Within r2SCAN meta-GGA, Ni₃In in P6₃/mmc (temperature: 600 K) is found to have a median free path (heat carriers) of 5.6 nm, a median speed (heat carriers) of 2.4 km/s and a median lifetime (heat carriers) of 2.2 ps.
Within r2SCAN meta-GGA, perovskite samarium scandate (temperature: 600 K) is found to have a median free path (heat carriers) of 24 nm, a median speed (heat carriers) of 3.2 km/s and a median lifetime (heat carriers) of 5.8 ps.
BaGd2PdO5 in P4/mbm (at 600 K) was studied in r2SCAN meta-GGA, where its median free path (heat carriers) equals 3.7 nm, its median speed (heat carriers) equals 2.4 km/s and its median lifetime (heat carriers) equals 1.9 ps.
Within r2SCAN+U, Rb₂MnO₃ in Cmcm (temperature: 300 K) is found to have a median free path (heat carriers) of 4.0 nm, a median speed (heat carriers) of 3.0 km/s and a median lifetime (heat carriers) of 0.93 ps.
Within r2SCAN+U, β-CrPO4 in Cmcm (at 600 K) is found to have a median free path (heat carriers) of 30 nm, a median speed (heat carriers) of 4.4 km/s and a median lifetime (heat carriers) of 6.2 ps.
NdAlGe₂O₇ in P2₁/c (temperature: 300 K) was studied in r2SCAN meta-GGA, where its median free path (heat carriers) equals 66 nm, its median speed (heat carriers) equals 3.3 km/s and its median lifetime (heat carriers) equals 14 ps.
Within r2SCAN meta-GGA, TmNiBi in F-43m (temperature: 600 K) is found to have a median free path (heat carriers) of 19 nm, a median speed (heat carriers) of 2.1 km/s and a median lifetime (heat carriers) of 8.1 ps.
cubic dititanium carbide (temperature: 300 K) was studied in r2SCAN meta-GGA, where its median free path (heat carriers) equals 160 nm, its median speed (heat carriers) equals 4.5 km/s and its median lifetime (heat carriers) equals 35 ps.
ScAlCO in R-3m (temperature: 600 K) was studied in r2SCAN meta-GGA, where its median free path (heat carriers) equals 22 nm, its median speed (heat carriers) equals 5.2 km/s and its median lifetime (heat carriers) equals 3.8 ps.
Y2Te2S in Ibam (at 600 K) was studied in r2SCAN+rVV10, where its median free path (heat carriers) equals 4.0 nm, its median speed (heat carriers) equals 1.8 km/s and its median lifetime (heat carriers) equals 2.1 ps.
Within r2SCAN meta-GGA, NaGe₃P₃ in Pmc2₁ (temperature: 600 K) is found to have a median free path (heat carriers) of 12 nm, a median speed (heat carriers) of 2.3 km/s and a median lifetime (heat carriers) of 5.0 ps.
Within r2SCAN meta-GGA, La₂OS₂ in P2₁/c (temperature: 600 K) is found to have a median free path (heat carriers) of 19 nm, a median speed (heat carriers) of 2.4 km/s and a median lifetime (heat carriers) of 7.2 ps.
Within r2SCAN meta-GGA, SrMg₂N₂ in P-3m1 (temperature: 300 K) is found to have a median free path (heat carriers) of 45 nm, a median speed (heat carriers) of 4.0 km/s and a median lifetime (heat carriers) of 11 ps.
Mg₂TiSiN₄ in Pmn2₁ (temperature: 300 K) was studied in r2SCAN meta-GGA, where its median free path (heat carriers) equals 150 nm, its median speed (heat carriers) equals 4.8 km/s and its median lifetime (heat carriers) equals 30 ps.
Within r2SCAN meta-GGA, Li₈SiO₆ (octalithium silicate) in P6₃cm (temperature: 300 K) is found to have a median free path (heat carriers) of 31 nm, a median speed (heat carriers) of 5.1 km/s and a median lifetime (heat carriers) of 5.8 ps.
Within r2SCAN meta-GGA, Zn₃MnSe₄ in P-43m (temperature: 300 K) is found to have a median free path (heat carriers) of 150 nm, a median speed (heat carriers) of 2.2 km/s and a median lifetime (heat carriers) of 54 ps.
Within r2SCAN+rVV10, Ca₂PI in R-3m (temperature: 300 K) is found to have a median free path (heat carriers) of 10 nm, a median speed (heat carriers) of 2.3 km/s and a median lifetime (heat carriers) of 6.4 ps.
Ag₂Mn(BO₃)₂ in R-3 (temperature: 300 K) was studied in r2SCAN+U, where its median free path (heat carriers) equals 9.5 nm, its median speed (heat carriers) equals 2.8 km/s and its median lifetime (heat carriers) equals 4.4 ps.
Within r2SCAN+rVV10, KPrS₂ in R-3m (temperature: 300 K) is found to have a median free path (heat carriers) of 22 nm, a median speed (heat carriers) of 2.3 km/s and a median lifetime (heat carriers) of 9.5 ps.
Within r2SCAN+rVV10, Sr₃GaP₃ in Cmce (temperature: 600 K) is found to have a median free path (heat carriers) of 26 nm, a median speed (heat carriers) of 2.5 km/s and a median lifetime (heat carriers) of 8.7 ps.
Within r2SCAN meta-GGA, Mg2GaPN4 in Pmn21 (at 600 K) is found to have a median free path (heat carriers) of 80 nm, a median speed (heat carriers) of 4.7 km/s and a median lifetime (heat carriers) of 15 ps.
Within r2SCAN+rVV10, SnS2 in R-3m (at 300 K) is found to have a median free path (heat carriers) of 52 nm, a median speed (heat carriers) of 3.0 km/s and a median lifetime (heat carriers) of 15 ps.
defect chalcopyrite CdAl₂Te₄ (temperature: 300 K) was studied in r2SCAN+rVV10, where its median free path (heat carriers) equals 82 nm, its median speed (heat carriers) equals 1.7 km/s and its median lifetime (heat carriers) equals 41 ps.
In₆Se₃S₂ in R-3m (temperature: 300 K) was studied in r2SCAN+rVV10, where its median free path (heat carriers) equals 3.5 nm, its median speed (heat carriers) equals 1.3 km/s and its median lifetime (heat carriers) equals 2.6 ps.